First-principles data

DFT (r2SCAN) predicts that Al-doped Σ7 (321)[-111] symmetric tilt grain boundary in fcc Rh (substituting on the most open Rh site, one solute atom per 0.81 nm²) (remark: this method missed its lab check) has an energy change on moving the solute from a substitutional site in bulk Rh to the segregation site of 0.05 eV.